| formula | space group | system | theory | total (electronic + ionic) dielectric constant passed to AMSET | effective polar optical phonon energy [meV] |
|---|---|---|---|---|---|
| monoclinic ordered Mg₀.₅Hg₀.₅As₄ | P2₁ | temperature: 600, bands: hse06, carriers: electrons, doping: 19 | phonons at Γ and the response to a field (r2SCAN) | 22.2 | 9 |
| monoclinic Sr₂GeI₂ | P2₁/m | temperature: 600, bands: hse06, carriers: electrons, doping: 19 | phonons at Γ and the response to a field (r2SCAN+rVV10) | 10.3 | 17 |
| tetragonal SrPb₄Se₅ | P4/mmm | - | phonons at Γ and the response to a field (r2SCAN+rVV10) | 144.3 | 18 |
| La3Cu3Bi4 | I-43d | temperature: 300, bands: hse06, carriers: holes, doping: 19 | phonons at Γ and the response to a field (r2SCAN+rVV10) | 30.5 | 15 |